DFT (PBE) predicts that orthorhombic Nb₂Cs₅S₄Br₉ (Immm) has a volume of 37.1 Å³/atom.